orthorhombic IrSr<sub>2</sub>O<sub>3</sub> (Immm), keeping the Ba<sub>2</sub>IrO<sub>3</sub> lattice / hybrid DFT (HSE06) / calculated band gap: 0.00 eV
rhombohedral ZnCu<sub>3</sub>MnHf (R3m) / hybrid DFT (HSE06) (remark: not the ground state; doubtful: the cell and its end members may not have kept one structure) / energy of mixing from HfCu4Zn and HfMn4Zn in the F-43m structure: -223.7 meV/atom
tetragonal IrLaCa (I4mm), keeping the CaLaNi lattice / HISS+SOC / calculated band gap: 0.00 eV
monoclinic GaNaAs (C2/m) / PET-MAD-S 1.6 (machine-learned potential) (remark: without LO-TO splitting) / highest zone-center phonon: 261 cm-1
tetragonal AlZn<sub>2</sub>Mo (P4/mmm) / PBEsol+DMFT / largest lasting moment of a d shell in the paramagnet: 0.300 μB / largest instantaneous moment of a d shell: 1.705 μB / mass enhancement of the quasiparticles: 1.222
K3ZnF6 (P-1), +3% biaxial strain in the (001) plane / DFT (r2SCAN) (remark: doubtful: a missing or small moment may come from starting with too little spin, or none) / density of states within about 0.2 eV of the Fermi level: 1.004 states/eV per atom
AgInC4N4 (P-43m) / WC / formation energy: 0.55 eV/atom
VNbRh6 (P4/mmm) / HSEsol / density of states within about 0.2 eV of the Fermi level: 0.350 states/eV per atom